Computed values

Ba₂Te₇O₁₆ (#5), (101̄) slab; r²SCAN; ionization energy: 5.7 eV
Cd₃Te₂S (#36), (100) slab; r²SCAN; ionization energy: 5.8 eV
Zn₂Sc₂O₅ (#160), (112̄0) slab; r²SCAN; ionization energy: 5.4 eV
α-zinc orthovanadate, (130) slab; r²SCAN; ionization energy: 7.9 eV
Cd₅P₂I₄ (#21), (010) slab; r²SCAN+rVV10; ionization energy: 5.9 eV
calcite lutetium borate, (101̄4) slab; r²SCAN; ionization energy: 6.5 eV
silica (SiO₂) (#12), (100) slab; r²SCAN; ionization energy: 9.1 eV; vs experiment: SiO2 (amorphous): ionisation energy 9.4 eV
WO3 (P6), (10-10) surface; r²SCAN+U; ionization energy: 8.1 eV
InSbS (C2/m), (100) surface; r²SCAN+rVV10; ionization energy: 5.4 eV
BeAlAsTe (#186), (112̄0) slab; r²SCAN; ionization energy: 5.6 eV
CaAgI₃ (#15), (100) slab; r²SCAN; ionization energy: 6.5 eV
RbGe (P-43n), (100) surface; r²SCAN+rVV10; ionization energy: 2.5 eV
wolframite-type iron tungstate, (010) slab; r²SCAN; ionization energy: 4.5 eV
Ba2LaLuGa2O8 (P21), (100) surface; r²SCAN; ionization energy: 5.8 eV
silver nitrate (AgNO₃) (#161), (112̄0) slab; r²SCAN+rVV10; ionization energy: 6.8 eV
ordered HgAs₁.₅P₀.₅ (#4), (101) slab; r²SCAN; ionization energy: 4.8 eV
BaSnIr₂O₆ (#63), (001) slab; r²SCAN; ionization energy: 1.5 eV
Li₂Ca₁₁Si₄S₁₄ (#164), (0001) slab; r²SCAN+rVV10; ionization energy: 3.7 eV
SrMo₂O₇ (#15), (110) slab; r²SCAN; ionization energy: 8.0 eV
HfZrRuPtSnTe (Pmm2), (010) surface; r²SCAN; ionization energy: 3.8 eV
gamma-tricalcium phosphate, (0001) slab; r²SCAN; ionization energy: 4.9 eV
LaBN2 (Cmc21), (110) surface; r²SCAN+rVV10; ionization energy: 5.1 eV
CuGaS2 (Pna21), (010) surface; r²SCAN; ionization energy: 5.4 eV
Hg5CdS6 (Cm), (010) surface; r²SCAN; ionization energy: 5.9 eV